Calculated properties

Calculations on an isolated sheet of monoclinic Mo₂SSeTe₂ [Cm] (3 layers) with rVV10 (remark: doubtful) yield an effective mass of electrons of 0.73 mₑ. With SG4, we obtain for orthorhombic Ga₄AlP₃As₂ [F222] an effective mass of electrons of 0.31 mₑ. With DFT-PBEsol, we obtain for monoclinic Si₂Ge₃C₃ [Cm] an effective mass of electrons of 0.37 mₑ. With optB88-vdW, we obtain for an isolated sheet of trigonal tin dioxide (SnO₂) [P3̄m1] (1 layer) an effective mass of electrons of 0.36 mₑ. Calculations on rhombohedral SnZrO₃ [R3̄] with rVV10 yield an effective mass of electrons of 1.07 mₑ. With N12, we obtain for monoclinic Cu₄Si₂SeS₅ [Cm] (remark: doubtful) an effective mass of electrons of 0.60 mₑ. Calculations on hexagonal BaCdOS [P6₃mc] with PBEsol+D3 yield an effective mass of electrons of 0.23 mₑ. Calculations on BaScCuSe3 [P21/m] with r2SCAN+D3(BJ)+SOC yield an effective mass of electrons of 0.55 mₑ.